First-principles data

According to HSEsol, w-BN [P63mc] has a calculated band gap Eg of 6.36 eV. As measured, BN (hexagonal, P63/mmc) has a band gap of 6.5 eV (approximate value).